r2SCAN predicts that Ni₂Cu₅Sn₆Bi₂ (space group P3̄m1, No. 164) has a magnetic moment per atom of 0.00 μB/atom.
HSE06 predicts that BaZrN₂ (space group P4/nmm, No. 129) has a magnetic moment per atom of 0.00 μB/atom.
r2SCAN predicts that FeGa₂S₄ (space group I4̄, No. 82) has a magnetic moment per atom of 0.00 μB/atom.
r2SCAN gives MoTeSe (space group Pnnm, No. 58) a magnetic moment per atom of 0.00 μB/atom.
r2SCAN+rVV10 predicts that Ba2In2Te3 (space group I213) has a magnetic moment per atom of 0.00 μB/atom.
r2SCAN predicts that Nb₁₁Pd (space group P4/mmm, No. 123) has a magnetic moment per atom of 0.00 μB/atom.
HSE06 predicts that TaSbO4 (space group Pna21) has a magnetic moment per atom of 0.00 μB/atom.
HSE06 gives Ba₄WO₇ (space group P2₁, No. 4) a magnetic moment per atom of 0.00 μB/atom.
r2SCAN+rVV10 gives Li₂PbZn₃O₆ (space group P31m, No. 157) a magnetic moment per atom of 0.00 μB/atom.
r2SCAN+rVV10 predicts that ThTeF₂ (space group P4/nmm, No. 129) has a magnetic moment per atom of 0.00 μB/atom.
r2SCAN predicts that KSi₂ (space group P3̄m1, No. 164) has a magnetic moment per atom of 0.00 μB/atom.
r2SCAN predicts that SrYNiGa₃ (space group I4̄m2, No. 119) has a magnetic moment per atom of 0.00 μB/atom.